DFT results

The (100) surface of Sn₂IrRhBa (space group P4/nmm) (4.6 Å film) was studied in r2SCAN meta-GGA, where its vacuum work function equals 3.34 eV. A (11-20) film of PtB (about 9 Å thick) was studied in DFT (PBEsol), where its vacuum work function equals 5.22 eV. The (112̄0) surface of CoIr₃ (space group R3̄m) (5.4 Å film) was studied in HSE06 hybrid DFT, where its density of electronic states g(E) within roughly 0.2 eV on either side of the Fermi level equals 0.598 states/eV per atom, its spin polarization near the Fermi level equals 3.68 % and its maximum atom-resolved spin moment equals 2.271 μB. Within GW (G0W0 from r²SCAN), Pd substituting for Y in beta-Y2Si2O7 (space group C2/m) (1 in 6) (remark: doubtful) is found to have a calculated largest gap near EF of 2.865 eV. Within DFT (PBEsol), the point defect S_C in Mo₂CaGe₂C (space group P4/mmm) (1 in 4) is found to have a density of electronic states g(E) within roughly 0.4 eV on either side of the Fermi level of 0.485 states/eV per atom. Pb₃ZnSe₄ (space group Pm3̄m) was studied in HSE06 hybrid DFT, where its incompressibility equals 53 GPa. Within r²SCAN+SOC, As substituting for Sn in GeSi2C2Sn (space group P63mc) (1 in 8) is found to have a substitution energy of 1.48 eV. Se substituting for Te in NbTeBr3 (space group P2/c) (1 in 8) was studied in mBEEF, where its calculated largest gap near EF equals 0.978 eV and its calculated energy gap between occupied and unoccupied states equals 0.978 eV. Within r²SCAN+SOC, the (110) surface of ZnIr₅Nb₄ (space group P4/mmm) (8.1 Å film) is found to have a vacuum work function of 4.57 eV. A neutral Si-on-Ge antisite in Sn2GeSi (space group I-42d) (32-atom cell, from the pure elements) was studied in HSE06 hybrid DFT (remark: doubtful: it includes the strain energy of another functional's geometry), where its E_f equals 0.24 eV. Within optPBE-vdW, the (112̄0) surface of SnIn (space group P6̄m2) (14.6 Å film) (remark: doubtful: the cells may differ in a second way, such as a distortion that only some of them made, so their differences needn't come from the stated change) is found to have a vacuum work function of 4.19 eV. Within AM05, ZnBeTe₂ (space group Cm) is found to have a calculated largest gap near EF of 2.009 eV and a calculated energy gap between occupied and unoccupied states of 2.009 eV.